First-principles data

ordered LuAl0.5Ga0.5WO6 in P-3 was studied in r2SCAN, where its ρ_calc equals 8.309 g cm⁻³, its mean nearest-neighbour distance equals 1.894 Å, its cell length a equals 5.189 Å, its c lattice constant equals 8.624 Å and its ⟨d⟩ from the Lu site to its 6 NNs equals 2.245 Å. Cu5Ag in P4/mmm was studied in r2SCAN, where its ρ_calc equals 9.455 g cm⁻³, its mean nearest-neighbour distance equals 2.526 Å, its cell length a equals 2.656 Å, its c lattice constant equals 10.60 Å and its ⟨d⟩ from the Cu site to its 12 NNs equals 2.584 Å.